Formula	System	Functional	Remark	Result
otherwise H-passivated (110) surface of Si	band of the antisymmetric C-H stretch of CH3 bonded to Si (2 modes per cell) at the reacting site after the step SiH3CH3(g) → SiH3* + CH3* (at two bonded surface atoms (bare Si and bare Si)), 1.3 nm² supercell	GGA-PBEsol	not checked against measurements; the product may have lower forms; rough, from few k-points	per-cell infrared absorption intensity summed over x and y in the surface plane 1.4 km/mol
α-cristobalite SiO2(101) with 4.9 single silanols per nm²	band of the O-H stretch of OH bonded to Si (one mode per cell) at the reacting site before the step O-MoOCl3* + NH3 → O-MoOCl2(NH2)* + HCl (earlier: MoOCl4 binds at O-H and loses Cl as HCl), 1.6 nm² cell	GGA-PBEsol	not checked against measurements; rough, from few k-points	per-cell infrared absorption intensity summed over x and y in the surface plane 170 km/mol
amorphous InGaZnO4 with 6.9 OH per nm²	band of the bend of OH bonded to two Zn (the higher in wavenumber of 2 such; one mode per cell) at the reacting site before the step O-H* + O-WF5* → (O)2WF4* + HF (earlier: WF6 binds at O-H and loses F as HF), 1.2 nm² cell	GGA-PBEsol	not checked against measurements; one small patch, and a learned potential made the glass	out-of-plane IR intensity per cell 10 km/mol
bare (111)-oriented Cu	band of the bend of CH bonded to two C and Cu (mixed with the C-C stretch of CH bonded to two C and Cu; C-C stretch of CH bonded to two C; the highest in wavenumber of 8 such; 2 modes per cell) at the reacting site after the step RuCp2 → Ru(C5H5)* + C5H5*, 0.9 nm² supercell	rev-vdW-DF2	not checked against measurements; the product may have lower forms	out-of-plane IR intensity per cell 0.0 km/mol
bare (111)-oriented Rh	band of the rock of CH3 bonded to In (the 3rd highest in wavenumber of 3 such; 2 modes per cell) at the reacting site after the step InMe3 → InMe2* + Me*, 1.0 nm² supercell	GGA-PBEsol	not checked against measurements; the product may have lower forms	out-of-plane IR intensity per cell 1.1 km/mol
clean p(2×2)-reconstructed Ge(100) surface with asymmetric dimers	band of the Hf-N stretch of N bonded to two C and Hf (mixed with the rock of CH3 bonded to N; symmetric N-C stretch of CH3 bonded to N; one mode per cell) at the reacting site after the step Hf(NMe2)4 → Hf(NMe2)3* + NMe2*, 1.3 nm² supercell	GGA-PBEsol	not checked against measurements; another conformer than in r2SCAN+rVV10; the product may have lower forms; rough, from few k-points	per-cell infrared absorption intensity summed over x and y in the surface plane 70 km/mol
HfO2(-111) (monoclinic, hydroxylated, terminal OH 2.3/nm², bridging OH 2.3/nm²)	band of the C-C stretch of CH3 bonded to C (mixed with the rock of CH3 bonded to C; skeletal bend at S bonded to C and two Hf; the higher in wavenumber of 2 such; one mode per cell) at the reacting site after the step OH* + EtSH → SEt* + H2O, 1.3 nm² supercell	GGA-PBEsol	not checked against measurements; the product may have lower forms; rough, from few k-points	per-cell infrared absorption intensity summed over x and y in the surface plane 1.2 km/mol
bare (0001)-oriented Ru	band of the rock of CH3 bonded to Si (the higher in wavenumber of 2 such; one mode per cell) at the reacting site after the step SiMe3* → SiMe2* + Me* (earlier: SiMe3(NMe2) dissociates at its bond to NMe2), 1.0 nm² supercell	r2SCAN+rVV10	not checked against measurements; the product may have lower forms	out-of-plane IR intensity per cell 16 km/mol
bare (111)-oriented Ir	band of the rock of CH3 bonded to Al and Ir (the higher in wavenumber of 2 such; one mode per cell) at the reacting site before the step Cl* + AlMe2* → AlMe2Cl (earlier: AlMe2Cl monomer dissociates at its bond to Cl), 1.0 nm² supercell	r2SCAN+rVV10	not checked against measurements	out-of-plane IR intensity per cell 0.1 km/mol
β-Si3N4(0001) (NH2: 6.0 nm⁻², NH: 6.0 nm⁻²)	band of the Si-N stretch of NH2 bonded to Si (mixed with the motion of the slab's own bonds; 7 modes per cell) at the reacting site before the step N-H* + HfI4 → N-HfI3* + HI, 1.5 nm² supercell	r2SCAN+rVV10	not checked against measurements	out-of-plane IR intensity per cell 160 km/mol
(OH + H)/AlN(10-10) at full coverage (one OH atop each surface Al, one H atop each surface N)	band of the bend of OH bonded to Al (mixed with the Al-O stretch of OH bonded to Al; 4 modes per cell) at the reacting site before the step O-H* + MoO2Cl2 → O-MoO2Cl* + HCl, 0.9 nm² supercell	GGA-PBEsol	not checked against measurements	out-of-plane IR intensity per cell 81 km/mol
bare Mo(110)	band of the C-C stretch of CH3 bonded to C (mixed with the rock of CH3 bonded to C; symmetric N-C stretch of CH bonded to two C and N; the highest in wavenumber of 3 such; one mode per cell) at the reacting site after the step SiH3(NiPr2) → SiH3* + NiPr2*, 1.1 nm² cell	rev-vdW-DF2	not checked against measurements; the product may have lower forms	out-of-plane IR intensity per cell 0.7 km/mol